First-principles data

When Ba1 Pd1 Sn3 [I4mm] is calculated with DFT-r2SCAN, the percent change of axes for 1 percent of volume (a) is 0.34 and the percent change of axes for 1 percent of volume (c) is 0.32.